Computed values

When the gas-phase DEA channel Ca(OH)$_{2}$ + e⁻ → Ca(OH)⁻ + OH is calculated with PBE0-D3(BJ)//ωB97X-D3(BJ) (remark: not checked against measurements), the thermochemical threshold energy at 0 K is 3.66 eV. We ran ωB97M-V//ωB97X-D3(BJ) on the gas-phase ion-pair formation e⁻ + ZnEt(SMe) → ZnEt⁺ + SMe⁻ + e⁻ (remark: not checked against measurements) and found that its thermochemical threshold energy at 0 K is 8.51 eV. We ran ωB97M-V//ωB97X-D3(BJ) on the gas-phase dissociative electron attachment e⁻ + TaMe → Ta + CH3⁻ (remark: not checked against measurements; an atom's spin-orbit lowering may be too small) and found that its thermochemical threshold energy at 0 K is 2.42 eV. We ran PBE0-D3(BJ)//ωB97X-D3(BJ) on the gas-phase dissociative electron attachment e⁻ + InCl2(OSiMe3) → InCl(OSiMe3) + Cl⁻ (remark: not checked against measurements) and found that its thermochemical threshold energy at 0 K is 0.17 eV. When the gas-phase dissociative electron attachment e⁻ + AlH2(tBu) → AlH(tBu) + H⁻ is calculated with PBE0-D3(BJ)//ωB97X-D3(BJ) (remark: not checked against measurements), the thermochemical threshold energy at 0 K is 2.76 eV. We ran ωB97M-V//ωB97X-D3(BJ) on the EI fragmentation W(CO)$_{4}$(PH$_{3}$) + e⁻ → [CO]⁺ + W(CO)$_{3}$(PH$_{3}$) + 2e⁻ (gas phase) (remark: not checked against measurements) and found that its thermochemical threshold energy at 0 K is 16.07 eV. When the gas-phase dissociative ionization e⁻ + GaMeCl → GaCl + CH3⁺ + 2 e⁻ is calculated with CCSD(T)//ωB97X-D3(BJ) (remark: not checked against measurements), the thermochemical threshold energy at 0 K is 10.61 eV. We ran ωB97M-V//ωB97X-D3(BJ) on the electron-attachment-induced fragmentation of vapor-phase CoOBr$_{2}$ into CoBr$_{2}$⁻ and neutral O (remark: not checked against measurements; unsure, as CCSD(T) disagrees) and found that its thermochemical threshold energy at 0 K is -1.30 eV. When the gas-phase dissociative ionization e⁻ + BCl3(OMe2) → BCl2(OMe2)⁺ + Cl + 2 e⁻ is calculated with r2SCAN-D4//ωB97X-D3(BJ) (remark: not checked against measurements), the thermochemical threshold energy at 0 K is 10.12 eV. When the gas-phase ion-pair formation e⁻ + InF3(py) → InF3⁻ + pyridine⁺ + e⁻ (py: pyridine) is calculated with ωB97M-V//ωB97X-D3(BJ) (remark: not checked against measurements), the thermochemical threshold energy at 0 K is 8.24 eV. We ran B2GP-PLYP-D3(BJ)//ωB97X-D3(BJ) on loss of a neutral W atom on electron ionization of gaseous W(NH$_{3}$) to leave NH$_{3}$⁺ and 2 free electrons (remark: not checked against measurements; a ground state's spin is unsure) and found that its thermochemical threshold energy at 0 K is 11.25 eV. When the reaction TaHCl(g) + e⁻ → TaCl(g) + H⁻(g) is calculated with r2SCAN-D4//ωB97X-D3(BJ) (remark: not checked against measurements; includes a large, rough spin-orbit shift; a ground state's spin is unsure), the thermochemical threshold energy at 0 K is 2.48 eV. When the gas-phase dissociative electron attachment e⁻ + Ni(iPr-amd) → Ni + iPr-amd⁻ (iPr-amd: N,N'-diisopropylacetamidinato) is calculated with B2GP-PLYP-D3(BJ)//ωB97X-D3(BJ) (remark: not checked against measurements), the thermochemical threshold energy at 0 K is 1.46 eV. When the electron-attachment-induced fragmentation of vapor-phase BOF$_{2}$ into BOF⁻ and neutral F is calculated with r2SCAN-D4//ωB97X-D3(BJ) (remark: not checked against measurements), the thermochemical threshold energy at 0 K is 3.24 eV. We ran PBE0-D3(BJ)//ωB97X-D3(BJ) on electron-impact cracking of IrCl(CO) gas to IrCl⁺ + CO + 2e⁻ (remark: not checked against measurements) and found that its thermochemical threshold energy at 0 K is 11.80 eV. When the gas-phase dissociative ionization e⁻ + Ga(CH2SiMe3)Cl2 → Ga(CH2SiMe3)Cl + Cl⁺ + 2 e⁻ is calculated with r2SCAN-D4//ωB97X-D3(BJ) (remark: not checked against measurements), the thermochemical threshold energy at 0 K is 17.36 eV. When electron-impact cracking of TeF$_{6}$ gas to TeF$_{5}$⁺ + F + 2e⁻ is calculated with B2GP-PLYP-D3(BJ)//ωB97X-D3(BJ) (remark: not checked against measurements), the thermochemical threshold energy at 0 K is 14.92 eV. When the gas-phase dissociative ionization e⁻ + Al(CF3)Cl → AlCl⁺ + CF3 + 2 e⁻ is calculated with PBE0-D3(BJ)//ωB97X-D3(BJ) (remark: not checked against measurements), the thermochemical threshold energy at 0 K is 10.42 eV. We ran PBE0-D3(BJ)//ωB97X-D3(BJ) on O⁻ formation from gaseous SOF by electron-induced ion-pair dissociation, leaving SF⁺ (remark: not checked against measurements) and found that its thermochemical threshold energy at 0 K is 14.12 eV. We ran CCSD(T)//ωB97X-D3(BJ) on the ionizing collision of an electron with a free CClBrI molecule producing CClI + Br⁺ + 2e (remark: not checked against measurements) and found that its thermochemical threshold energy at 0 K is 13.94 eV. When the electron-attachment-induced fragmentation of vapor-phase SeCl(NH$_{2}$) into Se(NH$_{2}$)⁻ and neutral Cl is calculated with ωB97M-V//ωB97X-D3(BJ) (remark: not checked against measurements), the thermochemical threshold energy at 0 K is 1.24 eV. When the gas-phase dissociative electron attachment e⁻ + Hthd → (CH3)2CC(OH)CHC(O)C(CH3)3⁻ + CH3 (parent molecule: 2,2,6,6-tetramethyl-3,5-heptanedione (enol)) is calculated with r2SCAN-D4//ωB97X-D3(BJ) (remark: not checked against measurements), the thermochemical threshold energy at 0 K is 0.98 eV. We ran ωB97M-V//ωB97X-D3(BJ) on the gas-phase dissociative ionization e⁻ + InMe(NH3) → In(NH3) + CH3⁺ + 2 e⁻ (remark: not checked against measurements) and found that its thermochemical threshold energy at 0 K is 12.03 eV. When the EI fragmentation H$_{2}$SO$_{4}$ + e⁻ → [OH]⁺ + SO$_{2}$(OH) + 2e⁻ (gas phase) (parent molecule: sulfuric acid) is calculated with r2SCAN-D4//ωB97X-D3(BJ) (remark: not checked against measurements), the thermochemical threshold energy at 0 K is 16.60 eV. When dissociative electron attachment to gas-phase BF producing B⁻ and F is calculated with PBE0-D3(BJ)//ωB97X-D3(BJ) (remark: not checked against measurements), the thermochemical threshold energy at 0 K is 7.21 eV. We ran B2GP-PLYP-D3(BJ)//ωB97X-D3(BJ) on the gas-phase dissociative ionization e⁻ + HfI(NMe2)3 → Hf(NMe2)3 + I⁺ + 2 e⁻ (remark: not checked against measurements; includes a large, rough spin-orbit shift) and found that its thermochemical threshold energy at 0 K is 14.70 eV. When the gas-phase dissociative electron attachment e⁻ + Al(nPr)Cl → AlCl⁻ + nPr is calculated with PBE0-D3(BJ)//ωB97X-D3(BJ) (remark: not checked against measurements), the thermochemical threshold energy at 0 K is 1.10 eV. When Cl⁻ formation from gaseous MoHCl$_{4}$ by electron-induced ion-pair dissociation, leaving MoHCl$_{3}$⁺ is calculated with B2GP-PLYP-D3(BJ)//ωB97X-D3(BJ) (remark: not checked against measurements), the thermochemical threshold energy at 0 K is 7.64 eV. We ran PBE0-D3(BJ)//ωB97X-D3(BJ) on electron-impact cracking of TaF$_{5}$(C$_{2}$H$_{4}$) gas to TaF$_{4}$(C$_{2}$H$_{4}$)⁺ + F + 2e⁻ (remark: not checked against measurements) and found that its thermochemical threshold energy at 0 K is 12.80 eV. When the gas-phase ion-pair formation e⁻ + Hf(vinyl)Cl3 → HfCl3⁺ + C2H3⁻ + e⁻ is calculated with ωB97M-V//ωB97X-D3(BJ) (remark: not checked against measurements), the thermochemical threshold energy at 0 K is 10.83 eV. When the gas-phase dissociative electron attachment e⁻ + MoOCl(OtBu) → MoO(OtBu) + Cl⁻ is calculated with r2SCAN-D4//ωB97X-D3(BJ) (remark: not checked against measurements), the thermochemical threshold energy at 0 K is 0.82 eV. When the gas-phase dissociative ionization e⁻ + PO → P⁺ + O + 2 e⁻ is calculated with B2GP-PLYP-D3(BJ)//ωB97X-D3(BJ) (remark: not checked against measurements), the thermochemical threshold energy at 0 K is 16.39 eV.